First-principles data

PBEsol on HSE06 geometries run on GaN, P_N-Mn_Ga pair, charge +2, spin 1, about C3v symmetry, nucleus: Ga with 4 N at 1.94 to 1.98 Å, 4.82 Å from the atom with the most spin finished: ⁶⁹Ga nuclear quadrupole coupling eQV_zz/h = 11.7 MHz, net spin within the atom's Voronoi cell = 0.000 electrons